Simulation summary

Q: What does HSE06 hybrid DFT give for Ta on the Nb site in a sheet of NbSn3S8 (on 1 of 4 sublattice sites)?
A: The work function φ is 5.77 eV.

Task: estimate the DFT (PBEsol) result for trigonal Ni7PtSn8 in P-3m1.
Answer: formation energy from the elements -0.34 eV/atom

Task: estimate the SCAN result for monoclinic Sc2Mo2Cr7Co in Pm (distant dopant pair).
Answer: density of states N(E) averaged over approximately E_F ± 0.4 eV 0.983 states/eV per atom

Q: What does r2SCAN meta-GGA give for a (100) slab of Mo2RuNi (~8 Å slab cut parallel to {110} of the tetragonal parent structure, with Ag occupying the outermost Ni sites)?
A: The density of states N(E) averaged over approximately E_F ± 0.2 eV is 0.914 states/eV per atom.

Q: What does r2SCAN+D3(BJ)-ATM give for P substituting for S (site 1 of 6) in WVS3Se in P3m1 (1 in 18) (remark: doubtful: it includes the strain energy of another functional's geometry)?
A: The ΔE_sub is 1.94 eV.

Q: What does r2SCAN+D3(BJ) give for a neutral vacancy on the Ga sublattice (site 7 of 8) in a sheet of Ga4Te2SeS (simulation box of 32 atoms) (remark: doubtful)?
A: The total spin moment per cell is 0.333 Bohr magnetons and the largest local magnetic moment (spin contribution) is 0.079 Bohr magnetons.

Task: estimate the DFT (PBEsol) result for hexagonal TiCoGe in P6_3mc.
Answer: density of states N(E) averaged over approximately E_F ± 0.2 eV 1.014 states/eV per atom, G_VRH 65.88 GPa, aggregate Young's modulus Y (VRH) 174.7 GPa, elastic modulus C11 294.4 GPa, elastic modulus C12 164.8 GPa and elastic modulus C13 115.9 GPa

Task: estimate the DFT (PBEsol) result for Pb on the Mg site (site 2 of 3) in monoclinic SrMg9Y2 in C2/m (on 1 of 27 sublattice sites).
Answer: ΔE_sub -0.76 eV

Q: What does HSE06 hybrid DFT give for a (101) slab of ZrTiAg (thickness t ≈ 10 Å)?
A: The density of states N(E) averaged over approximately E_F ± 0.2 eV is 0.755 states/eV per atom.

Q: What does PET-OMat-S (machine-learned potential) give for a neutral Zr interstitial in Zr2Ga in P63/mmc (36-atom cell, Ga-rich)?
A: The formation enthalpy is 4.87 eV.

Q: What does WC give for the (010) surface of Ti3Ru3Ni2Al2 in Amm2 (4.1 Å film)?
A: The density of states N(E) averaged over approximately E_F ± 0.2 eV is 0.653 states/eV per atom.

Q: What does HSE06 hybrid DFT give for Ba2Au4ZnGe3 in P-4m2?
A: The elastic modulus C33 is 102.3 GPa, the elastic modulus C44 is 37.05 GPa and the Poisson's ratio (Voigt–Reuss–Hill average) is 0.307.

Q: What does r2SCAN meta-GGA give for a neutral vacancy on the Ir sublattice in tetragonal Ti2Ir in I4/mmm (Ir-rich environment, 27 atoms per supercell)?
A: The formation enthalpy is 3.04 eV.

Task: estimate the DFT (PBEsol) result for Se substituting for Sc in thortveitite (Sc2Si2O7) in C2/m (1 in 8).
Answer: total spin moment per cell 1 Bohr magnetons and largest local magnetic moment (spin contribution) 0.289 Bohr magnetons

Q: What does r2SCAN+rVV10 give for Fe on the Mn site in monoclinic Sc2MnS4 in C2/m (on 1 of 4 sublattice sites) (remark: doubtful: it includes the strain energy of another functional's geometry)?
A: The ΔE_sub is 1.37 eV.

Task: estimate the MS-B86bl result for a neutral vacancy on the S sublattice (site 5 of 6) in a sheet of Sb3AsS6 (simulation box of 40 atoms) (remark: doubtful).
Answer: E_vac − E_VBM 5.17 eV

Q: What does SevenNet-0 (machine-learned potential) give for orthorhombic Hf6CuZn5 in Immm?
A: The cell volume per atom is 17.8 Å³ per atom.

Q: What does DD-r2SCANH give for Mo on the Ti site in beta-aluminium titanate (on 1 of 6 sublattice sites)?
A: The calculated energy separation between the highest filled and lowest empty states is 3.671 eV and the total spin moment per cell is 2 Bohr magnetons.

Task: estimate the vdW-DF2 result for cubic NiO (nickel(II) oxide) in Fm-3m (remark: not the ground state).
Answer: density of states N(E) averaged over approximately E_F ± 0.4 eV 0.465 states/eV per atom and largest local magnetic moment (spin contribution) 1.484 Bohr magnetons
Measurements on NiO (Fm-3m) find an ordered moment of 1.81 μB (for Ni, neutron diffraction).

Task: estimate the HSE06 hybrid DFT result for tetragonal Hf4CuGa(101) in P4/mcc (film thickness 8.1 Å).
Answer: work function φ 3.66 eV

Q: What does HSE06 hybrid DFT give for Hf4Zr2CN5 in C2/m (remark: doubtful: it includes the strain energy of another functional's geometry)?
A: The formation energy from the elements is -1.72 eV/atom.

Q: What does r2SCAN meta-GGA give for Cu on the Sn site in rutile stannic oxide (on 1 of 8 sublattice sites) (remark: doubtful: the moment doesn't fit the electron count, so bands are partly filled on this k-mesh)?
A: The total spin moment per cell is 0.500 Bohr magnetons and the largest local magnetic moment (spin contribution) is 0.236 Bohr magnetons.

Task: estimate the r2SCAN+D3(BJ) result for a neutral Li interstitial in triclinic BSeS in P-1 (simulation box of 36 atoms).
Answer: total spin moment per cell 1 Bohr magnetons and largest local magnetic moment (spin contribution) 0.206 Bohr magnetons

Q: What does HSE06 hybrid DFT give for W on the Pd site in kotulskite (palladium monotelluride) (on 1 of 16 sublattice sites)?
A: The ΔE_sub is 2.55 eV.

Q: What does BLYP give for monoclinic Mg2RhAl4Ge2 in C2/m?
A: The density of states N(E) averaged over approximately E_F ± 0.4 eV is 0.256 states/eV per atom.

Q: What does HISS give for Ru on the Co site in orthorhombic LaCoC2 in Amm2 (on 1 of 8 sublattice sites)?
A: The density of states N(E) averaged over approximately E_F ± 0.4 eV is 0.138 states/eV per atom.

Task: estimate the HSEsol result for Cd on the Na site (6-fold site) in tetragonal Na5LaW4O16 in I4_1/a (on 1 of 10 sublattice sites).
Answer: calculated widest band gap in the vicinity of the Fermi level 4.267 eV, calculated energy separation between the highest filled and lowest empty states 1.105 eV, total spin moment per cell 1 Bohr magnetons and largest local magnetic moment (spin contribution) 0.213 Bohr magnetons

Task: estimate the HSE06+D3(BJ) result for ZrHf2Se3S3 in Cm.
Answer: hole effective mass (harmonic mean over directions) 0.639 m_e

Q: What does HSE12s give for tetragonal CrZn4(110) in I4/m (film thickness 4.2 Å)?
A: The work function φ is 3.98 eV.

Task: estimate the DFT (PBEsol) result for a neutral vacancy on the Y sublattice in tetragonal YRu2GeP in I4mm (pure-element reservoirs, 25-atom supercell).
Answer: formation enthalpy 4.43 eV

Q: What does r2SCAN+rVV10 give for orthorhombic Ni5Al3(100) in Pbam (film thickness 12.4 Å)?
A: The calculated band gap is 0.00 eV.

Task: estimate the DFT-LDA result for GaAl3As2Sb2 in Cm.
Answer: formation energy from the elements -0.29 eV/atom